Ga₄Mg₆Ba (space group P6̄m2), neutral vacant gallium site (8-fold site), 33-atom cell, from the pure elements
functional: HSE06
remark: doubtful: it includes the strain energy of another functional's geometry
formation energy: 1.11 eV

(101̄1) D019 trititanium aluminide surface, 10.1 Å film
functional: HISS
surface energy: 2.41 J/m2

CuNiSrSi (space group P6̄m2), silver-for-copper substitution, 1 in 8
functional: PBEsol
density of states within about 0.4 eV of the Fermi level: 0.496 states/eV per atom

(100) PtRuTa₂ surface (space group I4/mmm), 6.1 Å film
functional: HISS+SOC
remark: doubtful: it includes the strain energy of another functional's geometry
surface energy: 3.24 J/m2